With vdW-DF3-opt2, we obtain for a Zr substitutional on Hf in HfNb2C2 in C2/m, #12 (1/7 substitution) an average DOS within approximately ±0.4 eV of the Fermi level of 0.343 states/eV per atom. With OFR2, we obtain for Ca2Mg6Y in P6/mmm an average DOS within approximately ±0.4 eV of the Fermi level of 0.820 states/eV per atom. With r²SCAN, we obtain for CuMn5S8 in F-43m, #216 an average DOS within approximately ±0.4 eV of the Fermi level of 0.539 states/eV per atom, a spin polarisation near the Fermi level of 41.85 % and a maximum site-projected spin moment of 3.759 μB. With r²SCAN, we obtain for neutral interstitial Co in SrCoSeO6 in P312, #149 (27-atom simulation cell) an average DOS within approximately ±0.4 eV of the Fermi level of 0.000 states/eV per atom, a total spin magnetic moment of the cell of 0.000 μB and a maximum site-projected spin moment of 0.000 μB. Calculations on a Ru substitutional on Si in fluorite-type nickel disilicide (1/16 substitution) with rev-vdW-DF2 yield an average DOS within approximately ±0.4 eV of the Fermi level of 0.374 states/eV per atom. Calculations on V3Cr6Mo3Ge4 in P1, #1 with r²SCAN yield an average DOS within approximately ±0.4 eV of the Fermi level of 0.600 states/eV per atom and a formation energy referenced to the R32 phases of Cr3Mo3Ge2 and V3Cr3Ge2 of -3.208 meV per atom. Calculations on orthorhombic lanthanum titanium trioxide with r²SCAN (remark: doubtful) yield an average DOS within approximately ±0.4 eV of the Fermi level of 0.491 states/eV per atom. Calculations on a neutral Ag vacancy defect in Ba2Mg3Ag in R-3m, #166 (24-atom simulation cell) with HSE06 yield an average DOS within approximately ±0.4 eV of the Fermi level of 0.767 states/eV per atom. Calculations on a neutral Se vacancy defect (next to 2 Cr and 1 Mn) in a sheet of CrMnSe4 (36-atom simulation cell) with r2SCAN+rVV10 yield an average DOS within approximately ±0.4 eV of the Fermi level of 0.328 states/eV per atom, a spin polarisation near the Fermi level of 67.57 %, a total spin magnetic moment of the cell of 32.51 μB and a maximum site-projected spin moment of 3.486 μB. Calculations on a Li substitutional on Cu in Rh3CuAl4 in Pmmm, #47 (1/4 substitution) with optPBE-vdW yield an average DOS within approximately ±0.4 eV of the Fermi level of 0.354 states/eV per atom. Calculations on HfTi5In6 in Immm, #71 with HSE06 yield an average DOS within approximately ±0.4 eV of the Fermi level of 0.517 states/eV per atom. With HISS, we obtain for Sr2PdIn2Sn4 in I4/mmm, #139 an average DOS within approximately ±0.4 eV of the Fermi level of 0.416 states/eV per atom. With r2SCAN+rVV10, we obtain for Y3Pd12Ag in P4/mmm, #123 an average DOS within approximately ±0.4 eV of the Fermi level of 0.646 states/eV per atom. With BEEF-vdW, we obtain for a Zr substitutional on La (14-fold site) in La2In3Al in Fmmm, #69 (1/12 substitution) an average DOS within approximately ±0.4 eV of the Fermi level of 0.588 states/eV per atom. Calculations on Si substituting for Pt in A15 Nb3Pt in Pm-3n (1 in 8) with HSE12s yield an average DOS within approximately ±0.4 eV of the Fermi level of 0.702 states/eV per atom. With LDA, we obtain for Zr3Ag in Pm-3n, #223 an average DOS within approximately ±0.4 eV of the Fermi level of 1.171 states/eV per atom.